Calculated properties

[PET-OMAD-S (machine-learned potential)] monoclinic In4PAsBiSb [Pm]: shear modulus (Hill average) = 18.93 GPa, Young's modulus (Hill average) = 49.96 GPa, highest zone-centre vibration of the computed cell = 277.0 cm⁻¹, energy of mixing from In4PAsSb2 and In4PAsBi2 in the Amm2 structure = 2.021 meV/atom, Poisson's ratio (Hill average) = 0.320, longitudinal speed of sound in a polycrystal = 3.463 km/s
[vdW-DF3-opt2] tetragonal intermetallic HfTiNi8 [P4/m]: calculated band gap = 0.00 eV
[DFT-PBEsol] tetragonal Ba2TaO4 (barium tantalum oxide) [I4/mmm], neutral Ta monovacancy (VTa), 35-atom cell, from the pure elements: formation energy = 0.11 eV
[DFT-PBEsol] monoclinic Ba2SiO2S2 [P21/m], (010)-oriented surface, 12.1 Å film: surface energy = 0.49 J/m²
[DFT-r2SCAN] tetragonal intermetallic Ti3Co2 [P4/mmm], Ni atom occupying a Co lattice site (NiCo) (13-fold site), 1 in 16 (remark: doubtful): net spin moment of the cell = 11.34 μB
[DFT-r2SCAN] A15 Cr3Rh, Ni atom occupying a Rh lattice site (NiRh), 1 in 8: density of states within about 0.4 eV of the Fermi level = 1.335 states/eV per atom
[DFT-r2SCAN] InGaAl4As6 [P3m1], neutral As-on-Ga antisite, 48-atom cell: calculated widest gap near the Fermi level = 0.229 eV, calculated gap between filled and empty levels = 0.229 eV
[MS1] tetragonal intermetallic Sr4Zn [I4/mmm]: density of states within about 0.4 eV of the Fermi level = 1.028 states/eV per atom
[DFT-HSE06] Ti2InN MAX phase: density of states within about 0.4 eV of the Fermi level = 0.352 states/eV per atom
[DFT-HSE06] monoclinic InSbS4 [P2/m], free-standing 2D crystal, 2 layers: electron affinity = 5.77 eV
[TASK] orthorhombic Sr2CuF6 (strontium copper fluoride) [Cmce]: largest spin moment on one atom = 0.753 μB
[DD-RSH-CAM] cubic Ba2SrSeO6 [Fm-3m], Br atom occupying an O lattice site (BrO), 1 in 24: calculated gap between filled and empty levels = 2.857 eV, net spin moment of the cell = 1 μB, largest spin moment on one atom = 0.173 μB
[DFT-r2SCAN] La7Bi3N2 [I4/mmm], neutral Bi-on-La antisite (site 1 of 3), 24-atom cell: density of states within about 0.4 eV of the Fermi level = 0.683 states/eV per atom
[DFT (LDA)] NbWMoCo5 [Amm2], neutral W vacancy, 32-atom cell: density of states within about 0.4 eV of the Fermi level = 1.298 states/eV per atom, spin polarisation near the Fermi level = -3.56 %, net spin moment of the cell = 4.195 μB, largest spin moment on one atom = 0.687 μB
[DFT-HSE06] tetragonal Ga4PAs2Sb [P-42m], neutral antisite P on the As sublattice (PAs), 32-atom cell: mean outward shift of the defect site's first shell of neighbours = -0.067 Å, largest shift of a host atom = 0.067 Å
[DFT-r2SCAN] Al, Ta substitutional (TaAl), 1.85% Ta (remark: doubtful: the cells may differ in a second way, such as a distortion that only some of them made, so their differences needn't come from the stated change): lattice constant a = 3.997 Å
[rev-vdW-DF2] tetragonal intermetallic VWRu [P4/nmm], (100)-oriented surface, 7.6 Å film: density of states within about 0.2 eV of the Fermi level = 1.006 states/eV per atom
[DFT-PBEsol] AgInSeO5 [C2/c], neutral Se vacancy, 32-atom cell, from the pure elements (remark: doubtful: two programs disagree under PBEsol): formation energy = 6.31 eV
[DFT-r2SCAN] Cd4FeOTe2Se2 [C2] (remark: doubtful: the run may have ended in a false, metastable or unconverged electronic or spin state): calculated band gap = 0.00 eV
[DFT-HSE06] monoclinic Rb3BAs2 [C2/c], Ga atom occupying a B lattice site (GaB), 12.5% Ga: lattice constant a = 10.11 Å, lattice constant b = 9.576 Å, lattice constant c = 9.531 Å, mean distance from the doped site to its 2 nearest neighbours = 2.229 Å, change in volume per atom = 2.196 %
[r2SCAN+SOC] Hf4Zr4MoW3Ir4 [P-43m]: formation energy = -0.46 eV per atom
[r2SCAN+SOC] rhombohedral In7Te10 (indium telluride) [R32], Pb atom occupying a Te lattice site (PbTe) (site 4 of 5), 1 in 20 (remark: doubtful: it includes the strain energy of another functional's geometry): substitution energy = 1.52 eV
[DFT-PBEsol] monoclinic PbCdSn3Te5 (lead cadmium tin telluride) [Cm]: formation energy = -0.29 eV per atom
[DFT-r2SCAN] intermetallic Y2RhGa3, film with its surfaces parallel to the (10-10) planes, about 14 Å thick (on the ordered crystal's own axes), with Pb for the outermost Ga: calculated band gap = 0.00 eV
[PET-MAD-S 1.6 (machine-learned potential)] rhombohedral ScHfN2 (scandium hafnium nitride) [R-3m], neutral antisite Hf on the Sc sublattice (HfSc), 28-atom cell, from the pure elements: formation energy = 0.77 eV
[optB88-vdW] tetragonal intermetallic PtNi2Ga [I-4m2], (100)-oriented surface, 7.5 Å film: density of states within about 0.2 eV of the Fermi level = 1.280 states/eV per atom
[DFT-PBEsol] 2H-MoSe2 [P63/mmc], Pd atom occupying a Mo lattice site (PdMo), 1 in 8: largest spin moment on one atom = 0.000 μB
[GAM] MgZr5Zn4 [P4/mmm], (101) surface, 13.0 Å film: density of states within about 0.2 eV of the Fermi level = 0.834 states/eV per atom
[r2SCAN+D3(BJ)] PtSnTa2Se8 [P3m1], neutral Se vacancy (site 7 of 8), 36-atom cell: mean outward shift of the defect site's first shell of neighbours = 0.405 Å, largest shift of a host atom = 0.439 Å
[M05-2X] tausonite (SrTiO3), Si atom occupying an O lattice site (SiO), 1 in 24 (remark: doubtful): calculated widest gap near the Fermi level = 2.974 eV; vs experiment: undoped SrTiO3 (Pm-3m): band gap 3.2 eV (298 K)
[r2SCAN+D3(BJ)] monoclinic PdSnSe4 (palladium tin selenide) [P2/m], free-standing 2D crystal, 3 layers: electron affinity = 5.26 eV
[DFT-HSE06] hexagonal Hf4GaGeC2 [P-6m2], (11-20)-oriented surface, 6.5 Å film: work function = 3.29 eV